Simulation summary

Crystal  System  Functional  Remark  Projection of the CBM state onto Ce [%]  Minority-minus-majority spin splitting of the conduction band minimum (CBM) [eV]
MgZnO2(Pmc21):Ce_Mg 12.5%, 2.6×10²¹ cm⁻³  chemically ordered alloy, periodic neutral impurities, r2SCAN lattice of the undoped host, spin-orbit coupling neglected  TASK on r2SCAN geometries  not checked against measurements  6.5  0.117
α-Ga2O3 (R-3c) with Ce on 6.25% of the Ga sites (2.6×10²¹ cm⁻³)  periodic array of neutral dopants, at the undoped r2SCAN lattice, no spin-orbit coupling  LAK on r2SCAN geometries  not checked against measurements; dopant states pin the Fermi level, so the carrier count is an estimate  5.0  0.024